Calculated properties

Crystal	Case	Theory	Remark	Result
SiO2(101) surface in the α-cristobalite phase with a silanol number of 4.9 OH/nm² (single silanols)	etch step (*O)3SiF + HF(g) → (*O)2SiF2 + *OH (HF breaking the Si-O back bond; biaxially strained by +4%), in-plane cell area of 1.76 nm²	r2SCAN+rVV10	-	Si–F distance of the newly created bond at the product geometry 1.58 Å; O–H distance of the newly created bond at the product geometry 0.96 Å
Si0.5Ge0.5(100) in which every dimer has its Si capped by OH and its Ge by H, on alternate sides of the row	etch step (*GeH)(*Si)2Si(OH) + HF(g) → (*GeH)(*Si)SiF(OH) + *SiH (HF breaking the Si-Si back bond), before the step the site Si has bonds of 1.66 (to O), 2.35 and 2.37 (to Si) and 2.47 Å (to Ge), 1.22 nm² slab cell	r2SCAN+rVV10	one random arrangement of the alloy	equilibrium length of the newly formed Si-F bond in the optimized product structure 1.60 Å; equilibrium length of the newly formed Si-H bond in the optimized product structure 1.49 Å